Simulation summary

r²SCAN run on TlAs3O8 (P-3) finished: field gradient Vzz (Tl) = 8.54 ×10²¹ V/m², field gradient's asymmetry (Tl) = 0.00
r²SCAN run on monoclinic NiAu5Ga4 (C2/m) finished: permittivity at 633 nm (ε1) = -12, permittivity at 633 nm (ε2) = 19
r²SCAN run on AuAlSn (C2/m) finished: unscreened plasma energy of free electrons = 6.07 eV, least unscreened plasma energy over polarisations = 4.91 eV, lowest plasmon = 13.31 eV, plasmonic quality −ε1/ε2 at 633 nm = 0.56, sunlight absorbed by an opaque piece = 27 %, daylight through a 10 nm film = 12 %
r2SCAN+rVV10 run on monoclinic C10H13BiI2O2 (C2/c) finished: hole mass (at 5° from the normal to the ab plane) = 1.4 m_e, hole mass (at 5° from a) = 2.9 m_e, hole mass (along b) = 14 m_e